Computed values

Within TPSS, VInO3 (R3c) (remark: doubtful: it includes the strain energy of another functional's geometry) is found to have a ΔHf of -1.9 eV/atom.
Within HSE06, SrS3 (strontium trisulfide) (P-42_1m) is found to have a ΔHf of -1.1 eV/atom.